compound  symmetry  case  theory  calculated band gap [eV]
NiCuSb2  P-3m1  -1% biaxial strain in the (11-20) plane  HSE06  0.00
GaIrCaSi  R3m  same cell size and shape as CaIrGaAl  HSE06  0.00
InLuKCsCl6  R3  -  HSE06  4.39
RhLaC2  Amm2  -  HSE12+SOC  0.00
TiNb3Ta2C6  P3m1  -  v2-sregTM  0.00
Mg2Zr2Hg  I4/mmm  -  rev-vdW-DF2  0.00
CoIrSi2  Pmn21  same cell size and shape as IrPdSi2  vdW-DF  0.00
TiTaN  P4/nmm  -  TPSS  0.00